At the r2SCAN+rVV10 level, amorphous Se₇₃Sb₂₇ shows a mass density (ρ) of 4.850 g/cc, an average CN of 2.300 and an average bond distance of 2.552 Å.